With DFT-HSE06, we obtain for an Ge-for-Ga substitution at a Ga dangling bond with three N back-bonds near the interface of Si₃N₄ on polar Al₀.₂₅Ga₀.₇₅N surfaces (depth 0.6 Å in Al₀.₂₅Ga₀.₇₅N from interface 1 between metal-polar (0001) Al₀.₂₅Ga₀.₇₅N and Si₃N₄) (remark: one site in one model; one charge is only metastable; the carrier is trapped on other atoms nearby; this method missed its lab check) an E_t − E_v (0/-1), Al₀.₂₅Ga₀.₇₅N of 4.03 eV and an E_t − E_v (-1/-2), Al₀.₂₅Ga₀.₇₅N of 4.19 eV.
Calculations on O_i near the SiO₂/Al₀.₂₅Ga₀.₇₅N interfaces (polar faces of Al₀.₂₅Ga₀.₇₅N) (0.5 Å into the amorphous SiO2 from interface 2, the N face, (000-1), of Al0.25Ga0.75N against SiO2, bonded to 1 Ga + 1 Si at charge +2, bonded to 1 Ga + 1 Si at charge -2) with HISS (remark: one site in one model; includes a wider rearrangement of the stack; the defect moves or rebonds away from this site; not converged with the cell's size; the same calculation in HSE06 missed its lab check) yield an E_t − E_v (+2/+1), Al₀.₂₅Ga₀.₇₅N of 0.53 eV.